We ran r²SCAN on the La-Mg-Ni compound LaMg<sub>2</sub>Ni (Cmcm, no. 63) (r2SCAN structure, axes a < c < b) and found that its ⟨v<sub>F</sub>⟩ is 4.07 ×10⁵ m/s.
When t-HfO<sub>2</sub> (space group P42/nmc) co-doped with 12.5% Gd and 6.25% Ce on cation sites plus 3.12% compensating V_O per O site (stress-free, one quasi-random Hf26Gd4Ce2O62 cell) is calculated with LDA (remark: the same calculation in r2SCAN+rVV10 missed its lab check; the tetragonal cell is distorted, and is tetragonal only on average), the average low-frequency dielectric constant at constant strain is 30.1, the lowest principal low-frequency permittivity at constant strain, electronic plus ionic is 25.9, the intermediate principal static dielectric constant (strain-clamped) is 27.9 and the maximum principal value of the clamped static dielectric tensor (constant strain) is 36.5.
We ran r2SCAN+rVV10 on the reaction P-O + HCl → P-Cl + H-O of one molecule with one P-O bond in phosphosilicate glass with one P to eight Si (modelled as Si32P4O74) (at one 1.6 Å bond picked for a low transition state, with the attacked P bonded to 4 O, and the leaving O to 2 P at an angle of 133° to the bond) (remark: the glass is a bond-switching model) and found that its ZPE(pre-reaction complex) − ZPE(free molecule) − ZPE(empty glass) is 0.06 eV and its ΔZPE of reaction (vs. free molecule + bare glass) is 0.14 eV.
We ran HISS on a near-interfacial C DB (three back bonds to Si) with added H in a stack of SiO<sub>2</sub> on (11-20)-face 4H-SiC (0.9 Å into the 4H-SiC from interface 2) (remark: one site in one model; a lower structure may be missing; the same calculation in HSE06 missed its lab check) and found that its binding energy with respect to atomic H (positive = exothermic binding), q = 0 → 0 is 4.33 eV, its binding energy relative to an isolated H atom (positive if bound) with the Fermi level at the 4H-SiC valence band maximum is 4.33 eV, its energy cost of removing the bound H as a free atom with E<sub>F</sub> at mid-gap of 4H-SiC is 4.33 eV and its energy gain on capture of a neutral H atom from vacuum (Fermi level at the 4H-SiC conduction-band minimum, positive if exothermic) is 3.06 eV.
We ran rev-vdW-DF2 on NH<sub>2</sub>NH on F/Mo(110) at an F precoverage of 7.1 atoms/nm² (1.12 nm² cell) (remark: the layer rearranges into a higher form than its reference, and a lower one may exist) and found that its Bader net charge Q<sub>ads</sub> is -0.42 e, its ΔΦ<sub>ads</sub> is -0.84 eV and its maximum harmonic vibrational wavenumber of the adsorbate is 3351 cm^-1.
When atomic S adsorbed on α-quartz SiO2(0001) with 9.7 geminal silanols per nm² (coverage 0.70 per nm², reacted: SOH (with OH from the surface, on Si)) is calculated with RPBE-D3//r2SCAN+rVV10 (remark: the same calculation in r2SCAN+rVV10 missed its lab check; other products may be lower), the adsorption energy with surface reaction, referenced to the gas-phase molecule (exothermic negative) is -1.09 eV.
When wurtzite-type Al<sub>0.75</sub>Sc<sub>0.25</sub>N doped with hafnium on 4.17% of the cation sites and carbon on 4.17% of the anion sites (stress-free, one quasi-random Al34Sc12Hf2C2N46 cell, single domain) is calculated with PBEsol (remark: the same calculation in r2SCAN+rVV10 missed its lab check), the piezoelectric modulus d<sub>33</sub> is 24.7 pm/V, the piezoelectric modulus d<sub>31</sub> is -8.7 pm/V, the piezoelectric modulus d<sub>15</sub> is -2.4 pm/V and the film piezoelectric modulus d33,f under substrate clamping, along c is 13.46 pm/V.
When an H atom (neighbours Ga at 1.61 Å (which has 3 O), Zn at 1.85 Å (4 O); nearest O at 2.41 and 2.73 Å) at an O vacancy holding one H (charge 0; as H on metal; the missing O was bonded to 2 Ga and 1 Zn; nearest metals Ga at 1.6 Å, Ga at 1.8 Å, Zn at 2.2 Å, Ga at 2.9 Å and Ga at 3.1 Å) in amorphous GaZnO_x (Ga/Zn = 5/1) is calculated with LAK on r2SCAN geometries (remark: not checked against measurements; a learned potential made the glass; it may ionize in a larger cell; this form is never the stable one in HSE06), the ¹H Fermi contact hyperfine coupling is 208 MHz, the smallest-magnitude eigenvalue of the ¹H hyperfine matrix is 202 MHz, the ¹H hyperfine interaction along the principal axis of second-strongest coupling is 206 MHz and the largest-magnitude principal value of the ¹H hyperfine tensor is 215 MHz.
When an O atom (in OH; bonded to H, and to Si of the surface; donating an H bond to N) of reacted H2O (split into OH (on Si) and H (on N)) on clean β-Si<sub>3</sub>N<sub>4</sub>(0001) surface (coverage 0.67 per nm²) is calculated with HSE06 ΔSCF on r2SCAN+rVV10 geometries (remark: its lab check passed, but had no case like this; the surface is metastable, as it has a lower form; other products may be lower), the O 1s core ionization energy (relative to the vacuum level of the surface with no adsorbate, calibrated using one experimental peak) is 536.98 eV.
We ran optB88-vdW//rev-vdW-DF2 on TiCp2 adsorbed on Si-terminated C54-TiSi2(111) (remark: the same calculation in rev-vdW-DF2 missed its lab check) and found that its formation energy E<sub>f</sub> with respect to solid titanium and gaseous CH<sub>4</sub> and H<sub>2</sub> is 9.03 eV.
We ran HSE06 on a S<sub>O</sub> center in indium gallium zinc oxide (InGaZnO<sub>4</sub>) (P2/m, no. 10) (with its cations ordered, on the O site with 2 Ga + 2 Zn neighbours at a mean 2.03 Å, net spin 0 μB at charge +2 and 1 μB at charge +1, in a metastable form at charge +2) (remark: one charge is never the lowest (negative U); a lower electronic state was found; one vibration describes it poorly; such barriers missed their lab check, and real ones can be far lower) and found that its height of the crossing point above the initial-state minimum in the configuration coordinate diagram, hole capture at q = +1 is 0.39 eV.
We ran LAK on r2SCAN geometries on a Zn atom (bonded to 4 O; 3.82 Å from the defect) at interstitial H (charge -1; as a hydroxyl; nearest metals In at 2.6 Å, In at 2.6 Å, Ga at 2.7 Å, Zn at 2.8 Å and In at 3.1 Å) in amorphous indium gallium zinc oxide with an atomic ratio of In:Ga:Zn = 3:1:2 (remark: such values missed their lab check; a learned potential made the glass; it may ionize in a larger cell; metals trap two of the electrons, and in HSE06 such forms are almost never as stable as charge +1) and found that its ⁶⁷Zn quadrupolar coupling constant C_Q is 21.6 MHz.